Simulation summary

We ran PBEsol on HSE06 geometries on C on N's site next to O on N's site in wurtzite AlN (P63mc) (charge -1, spin 1/2, about Cs symmetry, nucleus: Al with 4 N at 1.89 to 1.93 Å, 2.94 Å from the atom with the most spin) (remark: this charge is never the stable one; the isotropic part lacks core polarization) and found that its isotropic component of the aluminum-27 hyperfine interaction is -4.23 MHz and its b(²⁷Al) = (A∥ − A_iso)/2 is 2.66 MHz.
We ran HSE06 on C on O's site next to Ge on Al's site in α-Al2O3 (R-3c) (charge +1, spin 1, about C1 symmetry, nucleus: Al with 5 O at 1.82 to 2.04 Å and 1 C at 2.11 Å, 2.11 Å from the atom with the most spin) (remark: the isotropic part lacks core polarization) and found that its isotropic component of the aluminum-27 hyperfine interaction is 16.1 MHz and its b(²⁷Al) = (A∥ − A_iso)/2 is 4.33 MHz.